Simulation summary

Within r2SCAN+rVV10, Cl6MgZr (P-31c, trigonal) is found to have a 298 K rms displacement ⟨u_c²⟩^(1/2) of magnesium atoms of 0.162 Å, a u_rms,⊥c(Mg, 298 K) of 0.142 Å, a 298 K rms displacement ⟨u_c²⟩^(1/2) of zirconium atoms of 0.144 Å, a u_rms,⊥c(Zr, 298 K) of 0.132 Å, a 298 K rms displacement ⟨u_c²⟩^(1/2) of chlorine atoms of 0.154 Å and a u_rms,⊥c(Cl, 298 K) of 0.157 Å. Within r2SCAN+U, MgVO2 (R-3m) is found to have a 298 K rms displacement ⟨u_c²⟩^(1/2) of magnesium atoms of 0.065 Å, a u_rms,⊥c(Mg, 298 K) of 0.063 Å, a 298 K rms displacement ⟨u_c²⟩^(1/2) of vanadium atoms of 0.053 Å, a u_rms,⊥c(V, 298 K) of 0.058 Å, a 298 K rms displacement ⟨u_c²⟩^(1/2) of oxygen atoms of 0.064 Å and a u_rms,⊥c(O, 298 K) of 0.064 Å. Ca3GeO (Pnma) was studied in r²SCAN, where its O a-axis RMS displacement at 298 K equals 0.080 Å, its √⟨u_b²⟩ of O at 298 K equals 0.081 Å and its 298 K rms displacement ⟨u_c²⟩^(1/2) of oxygen atoms equals 0.081 Å. Co3Mg2O8 (P63mc, hexagonal) was studied in r2SCAN+U, where its 298 K rms displacement ⟨u_c²⟩^(1/2) of magnesium atoms equals 0.073 Å, its u_rms,⊥c(Mg, 298 K) equals 0.071 Å, its 298 K rms displacement ⟨u_c²⟩^(1/2) of cobalt atoms equals 0.062 Å, its u_rms,⊥c(Co, 298 K) equals 0.052 Å, its 298 K rms displacement ⟨u_c²⟩^(1/2) of oxygen atoms equals 0.075 Å and its u_rms,⊥c(O, 298 K) equals 0.067 Å. chalcopyrite-type BeP2Si was studied in r²SCAN, where its 298 K rms displacement ⟨u_c²⟩^(1/2) of beryllium atoms equals 0.085 Å, its u_rms,⊥c(Be, 298 K) equals 0.084 Å, its 298 K rms displacement ⟨u_c²⟩^(1/2) of silicon atoms equals 0.070 Å, its u_rms,⊥c(Si, 298 K) equals 0.071 Å, its 298 K rms displacement ⟨u_c²⟩^(1/2) of phosphorus atoms equals 0.071 Å and its u_rms,⊥c(P, 298 K) equals 0.070 Å. CuCo2(AsO4)2 (P-1) was studied in r2SCAN+U, where its As a-axis RMS displacement at 298 K equals 0.068 Å, its √⟨u_b²⟩ of As at 298 K equals 0.077 Å, its 298 K rms displacement ⟨u_c²⟩^(1/2) of arsenic atoms equals 0.079 Å, its O a-axis RMS displacement at 298 K equals 0.094 Å, its √⟨u_b²⟩ of O at 298 K equals 0.098 Å and its 298 K rms displacement ⟨u_c²⟩^(1/2) of oxygen atoms equals 0.106 Å. Within r2SCAN+rVV10, Fe(H2PO2)3 (R-3) is found to have a 298 K rms displacement ⟨u_c²⟩^(1/2) of iron atoms of 0.074 Å, a u_rms,⊥c(Fe, 298 K) of 0.115 Å, a 298 K rms displacement ⟨u_c²⟩^(1/2) of hydrogen atoms of 0.186 Å, a u_rms,⊥c(H, 298 K) of 0.175 Å, a 298 K rms displacement ⟨u_c²⟩^(1/2) of phosphorus atoms of 0.093 Å and a u_rms,⊥c(P, 298 K) of 0.109 Å. Within r²SCAN, AlBaBiO4 (P21/m, monoclinic) is found to have an Al a-axis RMS displacement at 298 K of 0.097 Å, a √⟨u_b²⟩ of Al at 298 K of 0.095 Å, a 298 K rms displacement ⟨u_c²⟩^(1/2) of aluminum atoms of 0.103 Å, an O a-axis RMS displacement at 298 K of 0.125 Å, a √⟨u_b²⟩ of O at 298 K of 0.133 Å and a 298 K rms displacement ⟨u_c²⟩^(1/2) of oxygen atoms of 0.131 Å.